Simulation summary

reaction Rh(C2H4)2(Cp)* → Rh(C2H4)(Cp)* + C2H4* on Rh(111) precovered with 12.7 H per nm², 1.57 nm² cell | r2SCAN+rVV10//rev-vdW-DF2 (remark: the same calculation in rev-vdW-DF2 missed its lab check on clean surfaces' barriers; only an estimate, as no saddle converged; the slab's lower magnetic state isn't used) | Ea from the adsorbed reactant 1.35 eV | transition-state destabilization relative to the clean surface, both energies referenced to the gas (positive = less stable) 0.12 eV